Calculated properties

| Crystal | System | Functional | Remark | Result |
|---|---|---|---|---|
| otherwise clean Si(001)-2×1 | reaction F* + H* → HF(g) (recombinative desorption) at neighbouring atoms of two dimers in one row (Ge-F and Ge-H), 2.36 nm² cell | r2SCAN+rVV10 | this method missed its lab check on barriers; a state with two lone dangling bonds may have a lower, spin-polarized form | Ea 1.61 eV; reverse barrier from the adsorbed products 0.40 eV |
| neutral hydrolysis of the Si–O bond of the borosilicate glass model cluster Si(OH)₃–OB(OH)₂ in water | in neat water with 3 additional explicit waters, associative route | ωB97M-V/C-PCM//B3LYP-D4 | this method missed its lab check; in ωB97M-V/SMD it lies below a neighboring minimum, so is no barrier from that side | relative Gibbs energy of TS1 (Si-O formation, 25 °C, separated reactants taken as zero) 45.0 kJ mol⁻¹; Gibbs free energy of TS3 (Si-O bond cleavage and H transfer) relative to the separated reactants at 25 °C 74.2 kJ mol⁻¹ |